First-principles data

Mn-site In (In<sub>Mn</sub>) in MnCuTlSe<sub>2</sub> (space group I-4m2) (1-in-5 replacement) was studied in DFT (r2SCAN) (remark: not the ground state), where its a-axis lattice constant equals 4.097 Å, its length of lattice vector c equals 14.08 Å, its mean dopant–neighbour distance over the 8 closest atoms equals 2.825 Å and its relative change in volume per atom equals 1.972 %.
Ge-site Ga (Ga<sub>Ge</sub>) in pyrite-type GeN<sub>2</sub> (1-in-8 replacement) was studied in DFT (r2SCAN), where its a-axis lattice constant equals 4.697 Å, its mean dopant–neighbour distance over the 6 closest atoms equals 2.055 Å and its relative change in volume per atom equals 0.920 %.
S substituting for O (next to 2 Ca and 2 Sn) in Ca3Sn2O7 (space group Cmc21) (1 in 14) was studied in hybrid DFT (HSE06), where its a-axis lattice constant equals 20.40 Å, its length of lattice vector b equals 5.651 Å, its length of lattice vector c equals 5.713 Å, its mean dopant–neighbour distance over the 4 closest atoms equals 2.567 Å and its relative change in volume per atom equals 5.065 %.
Ni5Si2 (space group Cccm) was studied in DFT (r2SCAN), where its a-axis lattice constant equals 5.655 Å, its length of lattice vector b equals 11.02 Å, its length of lattice vector c equals 4.866 Å, its volumetric mass density equals 7.660 g/cm3, its ⟨d<sub>NN</sub>⟩ equals 2.272 Å and its minimum distance between any two atoms equals 2.246 Å. Measurements on Ni5Si2 (hexagonal, P321) find a density of 7.58 g/cm³.
Within DFT (r2SCAN), Ga-site Sn (Sn<sub>Ga</sub>) in GaIn<sub>2</sub>P<sub>2</sub>As (space group I-4m2) (1-in-5 replacement) is found to have an a-axis lattice constant of 4.151 Å, a length of lattice vector c of 17.60 Å, a mean dopant–neighbour distance over the 4 closest atoms of 2.625 Å and a relative change in volume per atom of 2.465 %.
Within DFT (r2SCAN), Ge-site vanadium in Hf<sub>5</sub>Ge<sub>3</sub> (space group P6<sub>3</sub>/mcm) (1-in-12 replacement) is found to have an a-axis lattice constant of 7.957 Å, a length of lattice vector c of 5.562 Å, a mean dopant–neighbour distance over the 11 closest atoms of 2.862 Å and a relative change in volume per atom of 0.508 %.
Ta-site Hf (Hf<sub>Ta</sub>) in VTaO<sub>5</sub> (space group Pnma) (1-in-4 replacement) was studied in DFT (r2SCAN), where its a-axis lattice constant equals 11.99 Å, its length of lattice vector b equals 5.584 Å, its length of lattice vector c equals 7.038 Å, its mean dopant–neighbour distance over the 6 closest atoms equals 2.051 Å and its relative change in volume per atom equals 1.844 %.
S-site N (N<sub>S</sub>) in gamma-silver sulfide iodide (1-in-7 replacement) was studied in DFT (r2SCAN), where its a-axis lattice constant equals 6.901 Å, its length of lattice vector c equals 8.393 Å, its mean dopant–neighbour distance over the 6 closest atoms equals 2.198 Å and its relative change in volume per atom equals -2.343 %.